Within HSEsol, monoclinic Sn₃S₂I₂ (No. 12) is found to have an average volume per atom of 32.9 Å3/atom.
monoclinic AgSn₂SbSe₄ (No. 12) was studied in HSEsol, where its ΔHf equals -0.31 eV per atom.
tetragonal FeF₂ (No. 122) was studied in r2SCAN+U, where its ΔHf equals -2.26 eV per atom. Experimentally, FeF2 (P42/mnm) has a formation enthalpy of -706 kJ/mol (298 K).
rhombohedral Mn₂(CO₃)(SO₃) (No. 146) was studied in r2SCAN+U, where its net magnetic moment μ equals 0.00 μB per atom.
Within r2SCAN+rVV10, 2H-MoSe2 (P63/mmc) is found to have an average volume per atom of 20.6 Å3/atom.
Within r²SCAN, orthorhombic Ce₄NiPbSb₃ (No. 71) is found to have a ΔHf of -1.05 eV per atom.
orthorhombic MnFe₂O₄ (No. 24) was studied in r2SCAN+U, where its max. atomic moment equals 4.19 μB, its magnetic polarization J equals 0.00 T and its energy change from FM to the most stable non-FM ordering equals -193 meV per magnetic atom. When MnFe2O4 (Fd-3m) is measured, the saturation magnetisation is 0.5 T (298 K). When MnFe2O4 (spinel, Fd-3m) is measured, the ordered moment is 4.6 μB (powder, for Mn, 4.2 K, mean over tetrahedral A site, about 81% Mn, rest Fe, neutron diffraction).
tetragonal Tl₂HgCl₄ (No. 123) was studied in r²SCAN, where its r2SCAN-calculated ε_inf equals 3.72.